{"compound": "LaTe2I2", "system": "sheet, on the lattice of HfTe2I2", "method": "HSE06@PBE", "ionisation energy [eV]": 5.7}
{"compound": "molybdenum disulfide", "system": "2D sheet", "method": "PBE", "ionisation energy [eV]": 5.9}
{"compound": "lead(II) oxide", "system": "2D sheet", "method": "PBE", "ionisation energy [eV]": 4.5}
{"compound": "ordered Hf₀.₅Ti₀.₅S₂", "system": "2D sheet, strained +3% along both in-plane axes", "method": "revTPSS", "ionisation energy [eV]": 6.4}
{"compound": "SrBiO₂F", "system": "2D sheet", "method": "LAK", "ionisation energy [eV]": 4.8}
{"compound": "GeSb₂Se₄", "system": "2D sheet", "method": "LDA", "remark": "doubtful", "ionisation energy [eV]": 5.0}
{"compound": "WMoTe4", "system": "sheet, -0.8% biaxial strain in its plane", "method": "HSE06", "ionisation energy [eV]": 5.1}
{"compound": "InScSTe2", "system": "sheet, +1% biaxial strain in its plane", "method": "LDA", "remark": "doubtful", "ionisation energy [eV]": 5.2}